Computed values

Compound; Space group; Method; Result
V2Ir2GeSi; Pm; r2SCAN with spin–orbit coupling; "valence spin splitting 0.00 meV; valence spin splitting coefficient α 0.05 eV Å; conduction spin splitting 0.00 meV"
monoclinic Ca2PdCl8; C2/m, monoclinic; r2SCAN with spin–orbit coupling; "valence spin splitting 0.00 meV; valence spin splitting coefficient α 0.00 eV Å; conduction spin splitting 0.00 meV; conduction spin splitting coefficient α 0.00 eV Å"
trigonal Sr6N3I2Cl; P-3m1, trigonal; r2SCAN with spin–orbit coupling; "valence spin splitting 0.00 meV; valence spin splitting coefficient α 0.00 eV Å; conduction spin splitting 0.00 meV; conduction spin splitting coefficient α 0.00 eV Å"
trigonal Cs2LaYSe4; P-3m1, trigonal; r2SCAN with spin–orbit coupling; "valence spin splitting 0.00 meV; valence spin splitting coefficient α 0.00 eV Å; conduction spin splitting 0.00 meV; conduction spin splitting coefficient α 0.00 eV Å"
orthorhombic RbK2AgBr4; Cmcm, orthorhombic; r2SCAN with spin–orbit coupling; "valence spin splitting 0.00 meV; valence spin splitting coefficient α 0.00 eV Å; conduction spin splitting 0.00 meV; conduction spin splitting coefficient α 0.00 eV Å"
monoclinic Th(C2O4)2·2H2O; C2/c, monoclinic; r2SCAN with spin–orbit coupling; "valence spin splitting 0.00 meV; valence spin splitting coefficient α 0.00 eV Å; conduction spin splitting 0.00 meV; conduction spin splitting coefficient α 0.00 eV Å"
monoclinic SnH2F4; Cc, monoclinic; r2SCAN with spin–orbit coupling; "valence spin splitting 2 meV; conduction spin splitting 34 meV; conduction spin splitting coefficient α 0.21 eV Å"
orthorhombic PtSn(NH3)4Cl6; Cmce, orthorhombic; r2SCAN with spin–orbit coupling; "valence spin splitting 0.00 meV; valence spin splitting coefficient α 0.00 eV Å; conduction spin splitting 0.00 meV; conduction spin splitting coefficient α 0.00 eV Å"
triclinic C8H20N2O4; P-1, triclinic; r2SCAN with spin–orbit coupling; "valence spin splitting 0.00 meV; valence spin splitting coefficient α 0.00 eV Å; conduction spin splitting 0.00 meV; conduction spin splitting coefficient α 0.00 eV Å"
monoclinic KSrCdBr5; C2/c, monoclinic; r2SCAN with spin–orbit coupling; "valence spin splitting 0.00 meV; valence spin splitting coefficient α 0.00 eV Å; conduction spin splitting 0.00 meV; conduction spin splitting coefficient α 0.00 eV Å"
monoclinic LaTaN3; P2_1/c, monoclinic; r2SCAN with spin–orbit coupling; "valence spin splitting 0.00 meV; valence spin splitting coefficient α 0.00 eV Å; conduction spin splitting 0.00 meV; conduction spin splitting coefficient α 0.00 eV Å"
trigonal LiAcBiH; P3m1, trigonal; r2SCAN with spin–orbit coupling; "valence spin splitting 14 meV; valence spin splitting coefficient α 0.25 eV Å; conduction spin splitting 6 meV; conduction spin splitting coefficient α 0.30 eV Å"
CsAgCu2Se2; C2/m; r2SCAN with spin–orbit coupling; "valence spin splitting 0.00 meV; valence spin splitting coefficient α 0.00 eV Å; conduction spin splitting 0.00 meV; conduction spin splitting coefficient α 0.00 eV Å"
orthorhombic LaCuO3; Pbcm, orthorhombic; r2SCAN with spin–orbit coupling; "valence spin splitting 0.00 meV; valence spin splitting coefficient α 0.00 eV Å; conduction spin splitting 0.00 meV; conduction spin splitting coefficient α 0.00 eV Å"
orthorhombic CaAg2O4; Pbcm, orthorhombic; r2SCAN with spin–orbit coupling; "valence spin splitting 0.00 meV; valence spin splitting coefficient α 0.00 eV Å; conduction spin splitting 0.00 meV; conduction spin splitting coefficient α 0.00 eV Å"
orthorhombic Sr2SiS4; Pnma, orthorhombic; r2SCAN with spin–orbit coupling; "valence spin splitting 0.00 meV; valence spin splitting coefficient α 0.00 eV Å; conduction spin splitting 0.00 meV; conduction spin splitting coefficient α 0.00 eV Å"
cubic Rb2ZnSnF6; Fm-3m, cubic; r2SCAN with spin–orbit coupling; "valence spin splitting 0.00 meV; valence spin splitting coefficient α 0.00 eV Å; conduction spin splitting 0.00 meV; conduction spin splitting coefficient α 0.00 eV Å"
tetragonal NaHgPS4; I-4, tetragonal; r2SCAN with spin–orbit coupling; "valence spin splitting 9 meV; valence spin splitting coefficient α 0.12 eV Å; conduction spin splitting 0.00 meV"
triclinic C11H18N4O5SZn; P-1, triclinic; r2SCAN with spin–orbit coupling; "valence spin splitting 0.00 meV; valence spin splitting coefficient α 0.00 eV Å; conduction spin splitting 0.00 meV; conduction spin splitting coefficient α 0.00 eV Å"
trigonal Nb3SeI6Br; P3m1, trigonal; r2SCAN with spin–orbit coupling; "valence spin splitting 26 meV; valence spin splitting coefficient α 0.18 eV Å; conduction spin splitting 0.00 meV; conduction spin splitting coefficient α 0.06 eV Å"
K2B10O14(OH)4·H2O; P-1; r2SCAN with spin–orbit coupling; "valence spin splitting 0.00 meV; valence spin splitting coefficient α 0.00 eV Å; conduction spin splitting 0.00 meV; conduction spin splitting coefficient α 0.00 eV Å"
monoclinic C6H6ClNO2S; Cc, monoclinic; r2SCAN with spin–orbit coupling; "valence spin splitting 1 meV; conduction spin splitting 0.00 meV"
monoclinic C3H5N13O2; C2/c, monoclinic; r2SCAN with spin–orbit coupling; "valence spin splitting 0.00 meV; valence spin splitting coefficient α 0.00 eV Å; conduction spin splitting 0.00 meV; conduction spin splitting coefficient α 0.00 eV Å"
orthorhombic C3H2N6O2; P2_12_12_1, orthorhombic; r2SCAN with spin–orbit coupling; "valence spin splitting 1 meV; conduction spin splitting 0.00 meV"